First-principles data

polar orthorhombic (Pca21) HfO2, (001) film, biaxial strain ε = -3%, uniform switching, tetragonal pathway / r2SCAN+rVV10 / mean anion displacement relative to the cations 0.616 angstrom / path-averaged Z* per anion -2.05 e
aluminum- and silicon-doped Pca2_1 HfO2 with the two dopants on 6.25% and 3.12% of the cation sites respectively and 1.56% of the O sites vacant for charge compensation, unstressed, one Hf29Al2SiO63 SQS, uniform polarization inversion, SA-type oxygen displacement across the cation planes, Pbcm structure on the path / r2SCAN+rVV10 / mean anion displacement relative to the cations 0.827 angstrom / path-averaged Z* per anion -2.03 e
polar orthorhombic (Pca21) Hf0.5Zr0.5O2 with Ge on 6.25% of the cation sites, (111) film at -1% biaxial strain, one quasi-random Hf15Zr15Ge2O64 cell, uniform polarization reversal with the polar and spacer layers swapping roles / r2SCAN+rVV10 / mean anion displacement relative to the cations 0.498 angstrom / path-averaged Z* per anion -1.93 e
wurtzite AlN doped with 25% In on the cation sites, with the dopants aligned in continuous columns along the c axis, stress-free conditions, Al36In12N48 computational cell, concerted polarization reversal of the whole cell via the layered hexagonal geometry / r2SCAN+rVV10 / mean anion displacement relative to the cations 1.226 angstrom / path-averaged Z* per anion -2.98 e
HfO2:Si (Pca2₁, Si on 6.25% of cation sites), +1% biaxially strained (001) film, disorder represented by a single Hf30Si2O64 SQS, concerted polarization flip, polar and spacer layers exchanging roles / r2SCAN+rVV10 (remark: the polar phase is strongly distorted) / mean anion displacement relative to the cations 0.394 angstrom / path-averaged Z* per anion -1.87 e
polar orthorhombic HfO2 (S.G. 29, Pca21), 1.56% O site vacancies, uncompensated, (111) film at 0% biaxial strain, Hf32O63 cell, uniform polarization reversal with the polar and spacer layers swapping roles / r2SCAN+rVV10 / mean anion displacement relative to the cations 0.577 angstrom / path-averaged Z* per anion -1.98 e
Hf0.5Zr0.5O2 (polar orthorhombic Pca2₁) doped with Y on 6.25% of the cation sublattice and charge-balanced by vacancies on 1.56% of O sites, (111)-oriented film at +2% epitaxial strain, biaxial, one Hf15Zr15Y2O63 special quasirandom structure, uniform switching through the Pbcm phase, oxygen ions passing through the cation planes / r2SCAN+rVV10 / mean anion displacement relative to the cations 0.760 angstrom / path-averaged Z* per anion -2.02 e
Gd/Ta co-substituted Pca2₁ Hf0.5Zr0.5O2 (Gd on 12.5% of cation sites, Ta on 12.5% of cation sites), stress-free, single Hf12Zr12Gd4Ta4O64 special quasirandom structure, collective polarization reversal through the nonpolar tetragonal intermediate / r2SCAN+rVV10 / mean anion displacement relative to the cations 0.567 angstrom / path-averaged Z* per anion -1.97 e
polar orthorhombic (Pca21) HfO2 with Ba on 3.12% of the cation sites and compensating vacancies on 1.56% of the O sites, (111) film at 0% biaxial strain, one quasi-random Hf31BaO63 cell, uniform polarization reversal with the polar and spacer layers swapping roles / r2SCAN+rVV10 / mean anion displacement relative to the cations 0.542 angstrom / path-averaged Z* per anion -1.94 e
HfO2 (polar orthorhombic Pca2₁) doped with Ba on 3.12% of the cation sublattice and charge-balanced by vacancies on 1.56% of O sites, stress-free, single Hf31BaO63 special quasirandom structure, collective polarization reversal through the nonpolar tetragonal intermediate / r2SCAN+rVV10 / mean anion displacement relative to the cations 0.529 angstrom / path-averaged Z* per anion -1.95 e
ZrO2 (polar orthorhombic Pca2₁) doped with Sr on 3.12% of the cation sublattice and charge-balanced by vacancies on 1.56% of O sites, (111)-oriented film at -2% epitaxial strain, biaxial, one Zr31SrO63 special quasirandom structure, uniform switching through the Pbcm phase, oxygen ions passing through the cation planes / r2SCAN+rVV10 / mean anion displacement relative to the cations 0.654 angstrom / path-averaged Z* per anion -2.01 e
polar orthorhombic (Pca21) ZrO2 with La on 6.25% of the cation sites, compensating vacancies on 1.56% of the O sites and uncompensated vacancies on 1.56% of the O sites, stress-free, one quasi-random Zr30La2O62 cell, uniform polarization reversal with oxygen crossing the cation planes, through Pbcm / r2SCAN+rVV10 (remark: an electronic state is unsure) / mean anion displacement relative to the cations 0.689 angstrom / path-averaged Z* per anion -2.23 e
polar orthorhombic Hf0.5Zr0.5O2 (S.G. 29, Pca21), 1.56% O site vacancies, uncompensated, -2% biaxially strained (001) film, disorder represented by a single Hf16Zr16O63 SQS, concerted polarization flip, polar and spacer layers exchanging roles / r2SCAN+rVV10 / mean anion displacement relative to the cations 0.605 angstrom / path-averaged Z* per anion -2.06 e
wurtzite GaN with Lu on 8.33% of the cation sites, (0001) film at +1% biaxial strain, one quasi-random Ga44Lu4N48 cell, uniform polarization reversal through the layered hexagonal structure / r2SCAN+rVV10 / mean anion displacement relative to the cations 1.223 angstrom / path-averaged Z* per anion -3.01 e
lanthanum-doped wurtzite GaN (8.33% of cation sites), (0001)-oriented film at 0% epitaxial strain, biaxial, one Ga44La4N48 special quasirandom structure, uniform switching through the hexagonal layered (h-BN-type) phase / r2SCAN+rVV10 / mean anion displacement relative to the cations 1.273 angstrom / path-averaged Z* per anion -2.97 e
ZrO2 (polar orthorhombic Pca2₁) doped with In on 6.25% of the cation sublattice and charge-balanced by vacancies on 1.56% of O sites, unstressed, one Zr30In2O63 SQS, uniform polarization inversion, SA-type oxygen displacement across the cation planes, Pbcm structure on the path / r2SCAN+rVV10 / mean anion displacement relative to the cations 0.719 angstrom / path-averaged Z* per anion -2.02 e